First-principles data

- aqueous Nb-O scission with H2O2 as the etching species (no O-O cleavage, NbO(OH)2-ONbO(OH)2 cluster for Nb2O5), 3 added explicit waters, c(etchant) = 1 mol/L, via initial addition of the new group to the metal: r2SCAN-D4/SMD//B3LYP-D4 (remark: this method missed its lab check; the change with temperature is unreliable; another path, with a much lower barrier, may be taken instead; rough, as its top isn't a saddle; the metal has fewer neighbors than in many solids, so may react far more easily than its film; the metal may hold too few waters; ωB97M-V's barriers on metals are below measured ones; forms with a further bridge, which can be much lower, were left out) common logarithm of the transition-state theory (TST) rate per bond per second in 1 molar etchant at 80 °C 7.8